Simulation summary

At the HISS level, interstitial O near the Si(001)/HfO2 interface (0.9 Å into the amorphous HfO2 from interface 2, the lower (001) face of Si against HfO2, bonded to 1 Hf + 1 Si at charge 0, bonded to 1 Hf + 1 Si at charge -2) (remark: one site in one model; one charge is only metastable; its rebonding leaves an atom further out short of a bond; the defect moves or rebonds away from this site; the same calculation in HSE06 missed its lab check) shows a transition level above valence band of Si (0/-1) of 3.69 eV. At the HSE level, a near-interface V_Si in the Si(001)/SiO2 system, interface model 3 (2.1 Å from interface 1 into the Si, bonded to 4 Si atoms) (remark: one site in one model; one charge is only metastable; the defect moves or rebonds away from this site; includes a wider rearrangement of the stack; its rebonding leaves an atom further out short of a bond; this method missed its lab check) shows a transition level above valence band of Si (+2/+1) of -0.10 eV, a transition level below conduction band of Si (+2/+1) of 1.23 eV, a transition level above valence band of amorphous SiO2 (+2/+1) of 3.32 eV, a transition level below conduction band of amorphous SiO2 (+2/+1) of 4.15 eV, a transition level above valence band of Si (-1/-2) of 1.45 eV and a transition level below conduction band of Si (-1/-2) of -0.32 eV. According to TASK, an O vacancy near the interface of HfO2/SiO2 on Si(001) (model 2) (1.0 Å into the amorphous SiO2 from interface 3, the second interface of SiO2 with HfO2, at a site bonded to 2 Si) (remark: one site in one model; one charge is only metastable; the same calculation in HSE06 missed its lab check) has a transition level above valence band of Si (+1/0) of -1.13 eV. According to HISS, interstitial Si near the interface of Si4O5N2 on Si(001) (0.3 Å inward from interface 1 in amorphous Si4O5N2, bonded to 1 N + 3 Si at q = +2 and to 1 O + 2 Si at q = -2) (remark: one site in one model; a metastable level in HSE06; includes a wider rearrangement of the stack; the defect moves or rebonds away from this site; not converged with the cell's size; the same calculation in HSE06 missed its lab check) has a transition level above valence band of Si (+2/+1) of 0.38 eV. At the HISS level, an N dangling bond (backed by two Si) with S in place of the N near the interface of Si3N4 on Si(001) (0.4 Å into the amorphous Si3N4 from interface 1) (remark: one site in one model; one charge is only metastable; its depth differs with its charge; the same calculation in HSE06 missed its lab check) shows a transition level above valence band of Si (+2/+1) of -0.15 eV and a transition level above valence band of Si (+1/0) of -1.62 eV.